Simulation summary

We ran ωB97M-V//r2SCAN+rVV10 on the reaction O-H* + SiH3(nBu) → O-SiH2(nBu)* + H2 (SiH3(nBu) = butylsilane) on a-HfO₂ (6.7 OH/nm²) (lateral cell area: 1.19 nm²) (remark: not checked against measurements; one patch of a glass that a learned potential made) and found that its reaction energy with the products still adsorbed, referenced to the separated reactants is -1.39 eV, its reaction energy between isolated reactants and isolated products is -1.30 eV, its reaction energy from the separated reactants to the separated products, with the surface annealed is -1.51 eV and its byproduct desorption energy, E_des is 0.09 eV.
When the reaction Ru(acac)2(CO)2 → C12H13O6Ru* + H* (by C-H scission, with the H going to the surface's N; Ru(acac)2(CO)2 = bis(acetylacetonato)dicarbonylruthenium) at a full inhibitor layer of aniline (bound by aniline → C6H6N* + ½ H2; 4.5 per nm²), less one molecule per cell, on bare TiN(100) (1.78 nm² cell, gas at 10 Pa) is calculated with transition-state theory on optB88-vdW//r2SCAN+rVV10 (remark: not checked against measurements; an unconfirmed saddle; with estimated vibrations), the log10 of the forward rate constant from the adsorbed state (s⁻¹) at 250 °C is -7.8.
We ran rev-vdW-DF2//r2SCAN+rVV10 on the reaction O-H* + RuO4 → O-RuO3(OH)* at a full inhibitor layer of (dimethylamino)dimethyl(octyl)silane (bound by SiMe2(nOct)(NMe2) + H* → SiC10H23* + C2H7N; 2.8 per nm²), less one molecule per cell, on amorphous SiO2 with 4.1 OH per nm² (1.45 nm² cell) (remark: not checked against measurements; one patch of a glass that a learned potential made; the reference layer relaxed to a lower form; the slab has a lower form) and found that its reaction energy with the products still adsorbed, referenced to the separated reactants is 0.90 eV.
When the reaction [C3H5O]* + Ru(tmm)(CO)3 → [C3H5O]Ru(tmm)(CO)2* + CO (Ru(tmm)(CO)3 = tricarbonyl(trimethylenemethane)ruthenium) at a full inhibitor layer of acetone (bound by acetone → C3H5O* + ½ H2; 4.4 per nm²) on bare Ru(0001) (1.57 nm² cell, gas at 10 Pa) is calculated with transition-state theory on optB88-vdW//r2SCAN+rVV10 (remark: not checked against measurements; from a constrained structure, not a true saddle; the final products' energy is unknown; with estimated vibrations), the log10 of the net rate per site in s⁻¹ at 150 °C, for this reaction in the absence of competing ones is -17.9, the log10 of the net rate per site in s⁻¹ at 250 °C, for this reaction in the absence of competing ones is -14.7 and the log10 of the net rate per site in s⁻¹ at 350 °C, for this reaction in the absence of competing ones is -12.5.
When bis(ethylcyclopentadienyl)ruthenium adsorbed on a full inhibitor layer of thiophene (bound by thiophene → C4H3S* + ½ H2; 4.7 per nm²), less one molecule per cell, on Cu (111), bare (lateral cell area: 1.48 nm²) is calculated with transition-state theory on optB88-vdW//r2SCAN+rVV10 (remark: not checked against measurements; with estimated vibrations), the Arrhenius parameter Ea of molecular desorption at 250 °C is 1.00 eV, the lg(k_des/s⁻¹), molecular desorption, T = 150 °C is 6.3, the lg(k_des/s⁻¹), molecular desorption, T = 250 °C is 8.6 and the lg(k_des/s⁻¹), molecular desorption, T = 350 °C is 10.1.
When the reaction [C4H9S]* + MoCl5 → Cl* + [C4H9S]MoCl4 at a full inhibitor layer of butanethiol (bound by BuSH → C4H9S* + ½ H2; 5.0 per nm²) on molybdenum (110) surface with an ordered (2×1) oxygen adlayer in three-fold hollows at half-monolayer coverage (1.82 nm² periodic slab, gas held at 10 Pa) is calculated with transition-state theory on rev-vdW-DF2//r2SCAN+rVV10 (remark: not checked against measurements; an unconfirmed saddle; each molecule is taken to wait as the bound ion; the adsorbed precursor is ionized, so this holds only at about one per cell; the separated products may be too high; with estimated vibrations), the log10 of the net rate per site in s⁻¹ at 250 °C, for this reaction in the absence of competing ones is -5.4, the log10 of the net rate per site in s⁻¹ at 400 °C, for this reaction in the absence of competing ones is -4.4 and the log10 of the net rate per site in s⁻¹ at 550 °C, for this reaction in the absence of competing ones is -3.7.
When MoCl5 adsorbed on a full inhibitor layer of (3-aminopropyl)triethoxysilane (bound by APTES → SiC7H18NO2* + C2H5O*; 1.3 per nm²) on W (110), bare (lateral cell area: 1.48 nm²) is calculated with transition-state theory on r2SCAN+rVV10 (remark: not checked against measurements; the adsorbed precursor is ionized, so this holds only at about one per cell; the reference layer relaxed to a lower form; with estimated vibrations), the Arrhenius parameter Ea of molecular desorption at 400 °C is 2.59 eV, the log₁₀ of the Arrhenius prefactor for desorption of the intact molecule, in s⁻¹, at 400 °C is 16.8, the lg(k_des/s⁻¹), molecular desorption, T = 250 °C is -8.1, the lg(k_des/s⁻¹), molecular desorption, T = 400 °C is -2.5 and the lg(k_des/s⁻¹), molecular desorption, T = 550 °C is 1.0.
We ran HSE06-D3(BJ)//r2SCAN+rVV10 on the reaction O-[C4H12NSi]* + Hf(NMe2)4 → O-Hf(NMe2)3* + [C4H12NSi]NMe2 (Hf(NMe2)4 = tetrakis(dimethylamido)hafnium) at a full inhibitor layer of bis(dimethylamino)dimethylsilane (bound by SiMe2(NMe2)2 + H* → SiC4H12N* + C2H7N; 2.0 per nm²) on OH-terminated a-MoO₃ (4.1 OH/nm²) as a model for molybdenum native oxide (lateral cell area: 1.46 nm²) (remark: not checked against measurements; a structure isn't fully relaxed; one patch of a glass that a learned potential made) and found that its reaction energy with the products still adsorbed, referenced to the separated reactants is -1.43 eV.
We ran transition-state theory on r2SCAN+rVV10 on the reaction Hf(MeCp)2Me2 → Hf(MeCp)2Me* + Me* (Hf(MeCp)2Me2 = dimethylbis(methylcyclopentadienyl)hafnium) on bare Co(0001) (1.47 nm² cell, gas at 10 Pa) (remark: this method missed its lab check on sticking probabilities; a higher saddle may lie on the way; the saddle may be that of another motion) and found that its log10 of the prefactor of the reaction from the adsorbed state in s⁻¹ at 250 °C is 13.3.
We ran transition-state theory on optB88-vdW//r2SCAN+rVV10 on tetrakis(dimethylamido)hafnium adsorbed on a full inhibitor layer of octylphosphonic acid (bound by OctPO3H2 + NH2* → PC8H18O3* + NH3; 4.3 per nm²), less one molecule per cell, on a-Si₃N₄ with 4.3 NH₂/nm² and 4.3 NH/nm² (lateral cell area: 1.16 nm²) (remark: not checked against measurements; one patch of a glass that a learned potential made; the reference layer relaxed to a lower form; the slab has a lower form; with estimated vibrations) and found that its lg(k_des/s⁻¹), molecular desorption, T = 150 °C is 9.4, its lg(k_des/s⁻¹), molecular desorption, T = 250 °C is 11.2 and its lg(k_des/s⁻¹), molecular desorption, T = 350 °C is 12.5.